Simulation summary

PBE0@PBE run on Ge₂SiN₄ in P2₁/m, ε_biax = -1.6% in the (010) plane finished: calculated smallest valence-to-conduction band gap at the same k-point = 5.139 eV
PBE+D3 run on CdAu₄K₂S₄ in Ibam finished: calculated smallest valence-to-conduction band gap at the same k-point = 2.111 eV
DFT-HSE06 run on H₄CoO₂BrCl in Cm, antiferromagnetic order between adjacent (001) planes finished: calculated smallest valence-to-conduction band gap at the same k-point = 4.393 eV, maximum local spin moment = 2.710 μB
RPBE run on ordered AlP₀.₂₅As₀.₅Sb₀.₂₅ in Pmm2 finished: calculated smallest valence-to-conduction band gap at the same k-point = 1.030 eV
PBE0@PBE run on tetragonal germanium disulfide in I4̄2d, -1.5% biaxial strain parallel to (110), zero out-of-plane strain finished: calculated smallest valence-to-conduction band gap at the same k-point = 4.408 eV
HSE06@PBE run on ordered InSe₀.₈₇₅S₀.₁₂₅ in P3m1 finished: calculated smallest valence-to-conduction band gap at the same k-point = 0.870 eV
PBE+SOC run on Hf₂N₂S in P6₃/mmc finished: calculated smallest valence-to-conduction band gap at the same k-point = 1.881 eV
DFT-HSE06 run on Ge₂OF₅ in C2/m finished: calculated smallest valence-to-conduction band gap at the same k-point = 5.251 eV
optB88-vdW run on AlLaCaO₄ in I4mm, ε_biax = +3% in the (110) plane finished: calculated smallest valence-to-conduction band gap at the same k-point = 3.202 eV
GW (G₀W₀@PBE) run on Al₃As₂Sb in P3m1, ε_biax = +1.5% in the (101̄0) plane finished: calculated smallest valence-to-conduction band gap at the same k-point = 1.306 eV
GW (G₀W₀@PBEsol) run on sphalerite (zinc sulphide) finished: calculated smallest valence-to-conduction band gap at the same k-point = 3.334 eV [experimental value: band gap 3.6 eV (sphalerite, at Γ)]
HSE06@PBE run on InTlMg₂H₆ in P4/mmm finished: calculated smallest valence-to-conduction band gap at the same k-point = 2.590 eV